First-principles data

## amorphous In-Ga-Zn oxide (In:Ga:Zn = 2:3:1), O atom (bonded to 1 In, 2 Ga and 1 Zn; 3.50 Å from the defect) at an O vacancy holding one H (charge -1; as H on metal; the missing O was bonded to 2 In and 2 Ga; nearest metals In at 1.6 Å, In at 2.1 Å, Ga at 2.2 Å, Ga at 2.3 Å and Zn at 3.4 Å)
HSE06 on r2SCAN geometries results
remark: such values missed their lab check; a learned potential made the glass; metals trap two of the electrons, and in HSE06 such forms are almost never as stable as charge +1; the sign means little, as η is near 1
C_Q (e²qQ/h) of ¹⁷O: 2.18 MHz